Formula  Space group  System  Theory  Remark  Result
beta-Si3N4  -  Si vacancy defect next to an interstitial H atom (v_Si–H_i), net spin moment: 0 μB for charge -1, 1 μB for charge -2, metastable defect configuration for charge -2  HISS  one charge is never the lowest (negative U); this method missed its lab check  transition level above valence band (-1/-2) 3.01 eV; transition level below conduction band (-1/-2) 3.61 eV
ordered Hf0.5Zr0.5O2  Pc, No. 7  Hf-site Al next to Hf-site La (Al_Hf–La_Hf), polar orthorhombic phase, Hf and Zr in alternate (001) planes, charge -2, atom: Al with 5 O at 1.83 to 2.15 Å, part of the defect  r²SCAN ΔSCF  such values missed their lab check, which had only other elements  core-level Al 2p binding-energy shift (relative to Al on Hf's site at charge -1) -0.23 eV; initial-state part of the Al 2p shift (relative to Al on Hf's site at charge -1) -0.25 eV; final-state (screening) part of the Al 2p shift (relative to Al on Hf's site at charge -1) 0.02 eV